Formula, Case, Method, Remark, Result
S substituting for Ru at the metastable form of the coincidence interface of RuAl(110) with O-terminated α-quartz SiO2(0001), "interfacial solute density of one atom per 1.26 nm², 10:6 surface cells in coincidence at 0°, SiO2 side strained by 1.1% and -1%", DFT (PBEsol), "not checked against measurements; an idealized interface, with no sites tried inside the SiO2; the partner has distorted; the clean interface may be only metastable; a lower, rearranged form isn't counted; the interface was relaxed in a higher electronic state", "segregation energy at the most stable site, relative to a substitutional site in bulk RuAl (negative = favorable segregation) -4.08 eV"
P-for-Ru substitution at the CSL interface of RuAl(110) and 3C-SiC(111) (Si-terminated), "interfacial solute density of one atom per 1.64 nm², 13:20 surface cells in coincidence at 16.1°, SiC side strained by 0.8% and -1.3%", RPBE, "not checked against measurements; an idealized interface, with no sites tried inside the SiC", "segregation energy at the most stable site, relative to a substitutional site in bulk RuAl (negative = favorable segregation) -0.95 eV"
Cl substituting for Ru at the coincidence interface of RuAl(110) with Ti-terminated TiN(111), "substituting on the most compressed Ru site, one solute atom per 1.64 nm², matched at 13:21 surface cells, rotated by 11.3°, TiN strained by 1.7% and -1.2%", r2SCAN meta-GGA, "not checked against measurements; an idealized interface, with no sites tried inside the TiN", segregation energy relative to a substitutional site in bulk RuAl (negative = favorable segregation) -0.13 eV
Si substituting for Ru at the Σ5 (310)[001] symmetric tilt grain boundary in RuAl with the CsCl structure, "solute on the roomiest Ru site, 0.84 nm² of boundary per solute atom", r2SCAN meta-GGA, not checked against measurements, segregation energy relative to a substitutional site in bulk RuAl (negative = favorable segregation) -1.66 eV